Compound & Space group & System & Functional & Calculated maximum bandgap in the neighbourhood of the Fermi energy [eV] & Calculated energy of the lowest unoccupied state relative to the highest occupied state [eV] \\
\hline
chalcopyrite SnZnN2 & No. 122 & P_{N}, site fraction 1/16 & B1WC & 0.776 & 0.776 \\